Calculated properties

DFT (PBEsol) run on chalcopyrite CuInSe2 (I-42d), Na substituting for In, 1 in 8 finished: substitution energy = 0.30 eV